- ordered AlSe0.25S0.75 (space group P3m1), on the lattice of Ga4SeS3: GGA-PBEsol computed band gap Eg 0.95 eV
- Al4SbP3 (space group P-43m), on the lattice of Al4AsP3: GW (G0W0 from PBE) computed band gap Eg 1.04 eV